Calculated properties

## orthorhombic Mg2GaSbN4 in No. 31
r2SCAN meta-GGA results
ε_STH − ε_VBM: 0.53 eV
STH binding energy: 0.15 eV

## orthorhombic Y2Ti3O9 in No. 62
r2SCAN meta-GGA results
ε_STH − ε_VBM: 1.63 eV
STH binding energy: 0.673 eV

## KAsClF3 in Pbca
r2SCAN meta-GGA results
ε_STH − ε_VBM: 3.06 eV
STH binding energy: 1.19 eV
hole hopping activation energy Ea: 0.505 eV

## trigonal Ti2SnO6 in No. 162
r2SCAN meta-GGA results
ε_STH − ε_VBM: 1.51 eV
STH binding energy: 0.49 eV

## triclinic silver ditungstate in No. 2
r2SCAN meta-GGA results
ε_STH − ε_VBM: 0.57 eV
STH binding energy: 0.213 eV

## monoclinic ordered In0.5Ga0.5AlO3 in No. 15
r2SCAN meta-GGA results
ε_STH − ε_VBM: 2.23 eV
STH binding energy: 0.97 eV

## rhombohedral lanthanum formate in No. 160
r²SCAN+rVV10 results
ε_STH − ε_VBM: 4.53 eV
STH binding energy: 1.113 eV

## MgSb2O4 in P42/mbc
r2SCAN meta-GGA results
ε_STH − ε_VBM: 0.93 eV
STH binding energy: 0.184 eV

## monoclinic CaZnSiO4·H2O in No. 9
r2SCAN meta-GGA results
ε_STH − ε_VBM: 2.11 eV
STH binding energy: 0.81 eV

## orthorhombic magnesium selenate in No. 63
r²SCAN+rVV10 results
ε_STH − ε_VBM: 2.08 eV
STH binding energy: 0.696 eV

## orthorhombic magnesium silicon nitride in No. 33
r2SCAN meta-GGA results
ε_STH − ε_VBM: 0.74 eV
STH binding energy: 0.12 eV

## SiCH4Br in Pbca
r²SCAN+rVV10 results
ε_STH − ε_VBM: 1.27 eV
STH binding energy: 0.49 eV

## Zn5Al2S8 in I-4m2
r2SCAN meta-GGA results
ε_STH − ε_VBM: 0.57 eV
STH binding energy: 0.15 eV

## K2NiF4-type Ca2GeO4 in I4/mmm
r2SCAN meta-GGA results
ε_STH − ε_VBM: 1.98 eV
STH binding energy: 0.519 eV

## monoclinic hafnium tungstate in No. 15
r2SCAN meta-GGA results
ε_STH − ε_VBM: 1.98 eV
STH binding energy: 0.65 eV

## monoclinic C6O3N6 in No. 4
r²SCAN+rVV10 results
ε_STH − ε_VBM: 0.40 eV
STH binding energy: 0.143 eV

## hexagonal gallium iodate in No. 173
r2SCAN meta-GGA results
ε_STH − ε_VBM: 2.04 eV
STH binding energy: 0.682 eV

## monoclinic strontium orthotellurate in No. 14
r2SCAN meta-GGA results
ε_STH − ε_VBM: 2.04 eV
STH binding energy: 0.75 eV
depth of the self-trapped hole level on O: 2.04 eV

## pyrochlore lutetium stannate
r2SCAN meta-GGA results
ε_STH − ε_VBM: 1.25 eV
STH binding energy: 0.39 eV
depth of the self-trapped hole level on O: 1.25 eV

## monoclinic Ba2Zn3F10 in No. 12
r2SCAN meta-GGA results
ε_STH − ε_VBM: 3.13 eV
STH binding energy: 1.377 eV

## rhombohedral CaAl2As2O7 in No. 155
r2SCAN meta-GGA results
ε_STH − ε_VBM: 2.27 eV
STH binding energy: 0.985 eV

## scheelite strontium tungstate in No. 88
r²SCAN+rVV10 results
ε_STH − ε_VBM: 1.69 eV
STH binding energy: 0.518 eV

## trigonal potassium tellurite in No. 147
r2SCAN meta-GGA results
ε_STH − ε_VBM: 1.72 eV
STH binding energy: 0.627 eV

## monoclinic RbV3O8 in No. 11
r2SCAN meta-GGA results
ε_STH − ε_VBM: 1.42 eV
STH binding energy: 0.53 eV
depth of the self-trapped hole level on O: 1.42 eV

## double perovskite tricalcium tungstate
r2SCAN meta-GGA results
ε_STH − ε_VBM: 2.24 eV
STH binding energy: 0.901 eV

## tetragonal rubidium tetraperoxoniobate in No. 121
r2SCAN meta-GGA results
ε_STH − ε_VBM: 2.56 eV
STH binding energy: 1.18 eV
depth of the self-trapped hole level on O: 2.56 eV

## monoclinic yttrium nitrate in No. 14
r²SCAN+rVV10 results
ε_STH − ε_VBM: 2.52 eV
STH binding energy: 1.084 eV

## HoVO4 in I41/amd
r²SCAN+rVV10 results
ε_STH − ε_VBM: 0.82 eV
STH binding energy: 0.286 eV

## scheelite erbium orthovanadate
r²SCAN+rVV10 results
ε_STH − ε_VBM: 0.98 eV
STH binding energy: 0.251 eV

## tetragonal thallium tetracyanoborate in No. 88
r²SCAN+rVV10 results
ε_STH − ε_VBM: 2.41 eV
STH binding energy: 1.108 eV

## hexagonal InAlO3 in No. 194
r2SCAN meta-GGA results
ε_STH − ε_VBM: 1.80 eV
STH binding energy: 0.682 eV

## orthorhombic CaGe2O5 in No. 55
r2SCAN meta-GGA results
ε_STH − ε_VBM: 2.22 eV
STH binding energy: 0.871 eV